formula	symmetry	case	functional	remark	result
Mg2IrZn2	C2/c	(100) surface, 9.1 Å film	r2SCAN-L	doubtful: it includes the strain energy of another functional's geometry	E$_{surf}$ 1.0 J/m^2
Mg$_3$ScZr$_2$	No. 12	neutral missing Mg atom (next to 6 Mg, 4 Sc and 2 Zr), supercell size: 36 atoms	DFT-HSE06	-	density of states N(E) averaged over approximately E$_F$ ± 0.4 eV 0.762 states/eV per atom
ScHfIr$_2$	No. 139	(100) slab, 6.6-Å-thick slab	DFT-r2SCAN	-	mean nearest-neighbour distance 2.745 Å; slab thickness between the outermost nuclei 4.796 Å; shortest interatomic distance d$_{min}$ 2.666 Å
Bi$_4$TeSe$_3$S$_2$	No. 8	-	HSE06+D3	-	average bond length from Te to its 3 closest atoms 3.001 Å; average bond length from Se to its 3 closest atoms 2.835 Å
CaSc$_2$MoO$_6$	No. 146	H atom occupying an O lattice site (4-fold site), sublattice concentration 1/24	DFT-r2SCAN	-	unit-cell edge length a 5.406 Å; lattice parameter c 14.49 Å; average of the 4 shortest interatomic distances from the doping site 2.204 Å
ordered ZrIn$_{0.5}$Al$_{0.5}$	No. 47	(110) slab, 10.0-Å-thick slab	DFT-r2SCAN	-	mean nearest-neighbour distance 3.014 Å; slab thickness between the outermost nuclei 7.915 Å; shortest interatomic distance d$_{min}$ 2.990 Å
W$_3$SnS$_4$Se$_4$	No. 6	neutral missing Se atom (site 1 of 4), supercell size: 24 atoms	DFT-r2SCAN	-	density of states N(E) averaged over approximately E$_F$ ± 0.4 eV 0.171 states/eV per atom
In$_3$Ga$_4$As$_2$Sb$_5$	No. 1	neutral missing Sb atom (site 4 of 5), 28-atom cell, chemical potentials of the pure elements	DFT-r2SCAN	-	defect formation enthalpy ΔH$_f$ 2.7 eV
MgZnSi$_2$O$_6$	No. 15	(001) slab, 9.9-Å-thick slab	N12	-	VBM depth below vacuum 6.4 eV
KSrSb	No. 194	(10$\bar{1}$0) slab, 15.0-Å-thick slab	PET-OMat-S (machine-learned potential)	-	E$_{surf}$ 0.7 J/m^2
1T-HfS2	P-3m1	-	rev-vdW-DF2	-	hole effective mass (harmonic mean over directions) 0.708 m0
Y$_8$CuAu$_5$Zn$_2$	No. 139	-	DFT-PBEsol	-	incompressibility 85 GPa
BaScTe$_3$	No. 12	(001) slab, 8.1-Å-thick slab	HISS+SOC	-	calculated minimum direct energy gap 1.118 eV
CrCoAl5	P4/mmm	-	DFT-PBEsol	-	unit-cell edge length a 4.017 Å; lattice parameter c 6.267 Å
K2MgGeSe4	I-42m	-	DFT-PBEsol	without LO-TO splitting	highest phonon wavenumber at q = 0 (without LO–TO splitting) 305 cm^-1
Mg2AgAlS4	I-42m	-	HSE12s	-	calculated minimum direct energy gap 3.844 eV
Fe$_3$Co$_2$	No. 139	(001) slab, 14.1-Å-thick slab	DFT (LDA)	doubtful: it includes the strain energy of another functional's geometry	E$_{surf}$ 3.3 J/m^2
MgAl$_2$O$_4$	No. 63	Mn atom occupying a Mg lattice site, sublattice concentration 1/6	DFT-r2SCAN	doubtful: two programs disagree under PBEsol	substitutional energy 2.3 eV
LaAuO	No. 166	(11$\bar{2}$0) slab, 10.1-Å-thick slab	r2SCAN+D3(BJ)-ATM	-	electron affinity (EA) 2.7 eV
K$_2$HOBr	No. 11	(100) slab, 6.3-Å-thick slab	DFT-r2SCAN	-	VBM depth below vacuum 4.7 eV
Ga2BN3	Imm2	neutral N vacancy (next to 1 B), 30-atom cell, from the pure elements	WC	doubtful: it includes the strain energy of another functional's geometry	defect formation enthalpy ΔH$_f$ 4.1 eV
Ca2Ir2GaSi	P4mm	-	DFT-HSE06	-	density of states N(E) averaged over approximately E$_F$ ± 0.4 eV 0.330 states/eV per atom
SrCa$_2$Zn$_9$	No. 12	Hg atom occupying a Zn lattice site (site 3 of 3), sublattice concentration 1/27	DFT-HSE06	-	substitutional energy -0.3 eV
CsKPdH$_6$	No. 216	-	WC	-	incompressibility 14 GPa